crystal; symmetry; system; functional; result
MgCuO2; No. 67; uniaxial strain ε = -3% along [010]; DFT-r2SCAN; calculated bandgap 0.00 eV
Ca2CuAuN; No. 123; -; DFT-HSE06; near-Fermi-level density of states (DOS, window half-width ≈ 0.2 eV) 0.371 states/eV per atom